First-principles data

When B on Al's site next to interstitial H in wurtzite AlN (P63mc) (charge 0, spin 1/2, about Cs symmetry, nucleus: Al with 4 N at 1.89 to 1.96 Å, 3.28 Å from the atom with the most spin) is calculated with r2SCAN on HSE06 geometries (remark: this charge is never the stable one), the ²⁷Al nuclear quadrupole coupling constant (NQCC) is -3.14 MHz and the atomic spin population (Voronoi partitioning) is 0.021 electrons.

When the La-La pair (La_Al–La_Al) in alpha-Al2O3 (charge +1, spin 1/2, about C1 symmetry, nucleus: Al with 6 O at 1.80 to 2.01 Å, 1.96 Å from the atom with the most spin) is calculated with PBEsol on HSE06 geometries, the ²⁷Al nuclear quadrupole coupling constant (NQCC) is 4.33 MHz and the atomic spin population (Voronoi partitioning) is -0.005 electrons.